First-principles data

Crystal & Space group & Functional & Average DOS within approximately ±0.2 eV of the Fermi level [states/eV per atom] \\
\hline
In2BAs3 & P3m1 & GGA-PBEsol & 0.068 \\